Computed values

formula; space group; case; method; remark; result; experiment
tetragonal Co4WNb5; P4/mmm; -0.75% uniaxial strain along [001]; DFT (r2SCAN); -; theoretical E_gap 0.0 eV; -
monoclinic PbCs2Ge2Te4; C2/m; -; SevenNet-0 (machine-learned potential); doubtful: it relaxed to a cell whose proportions differ from the given one's by over 8%; atomic volume 39 Å^3/atom; -
tetragonal ordered Ta0.5Nb0.5Sn2; I422; +1.5% biaxial strain in the (110) plane; HSE12s; -; "D(E) averaged from about 0.2 eV below to about 0.2 eV above EF 0.490 states/eV per atom; energy relative to the unstrained structure 7.138 meV atom⁻¹; mean biaxial stress (tension positive) 3.341 GPa"; -
rhombohedral NiCoFeMn; R3m; +1.5% biaxial strain in the (0001) plane; DFT (r2SCAN); -; magnetic moment per atom 2.1 μB per atom; unstrained NiCoFeMn (fcc, Fm-3m): saturation moment per atom = 0.19 μB (as-cast, not at 0 K)
cubic VO; F-43m; -; DFT (r2SCAN); "not the ground state; doubtful"; relative total energy (R-3m phase taken as zero) -123.5 meV atom⁻¹; -
AgGaTe2; I-42d; -; PET-MAD-S 1.6 (machine-learned potential); -; "GH 16.72 GPa; Hill Young's modulus EH 44.66 GPa; C11 61.09 GPa; C12 40.53 GPa; C13 37.85 GPa; C33 54.68 GPa"; -
monoclinic C4H7N3S2; P2_1/c; -; SevenNet-0+D3(BJ) (machine-learned potential); doubtful: it relaxed to a cell whose proportions differ from the given one's by over 8%; formation energy -0.1 eV/atom; -
orthorhombic W5NbTa2; Amm2; -; HSE12s+SOC; doubtful: it includes the strain energy of another functional's geometry; total-energy difference E − E(ordered I4/mmm) 3.711 meV atom⁻¹; -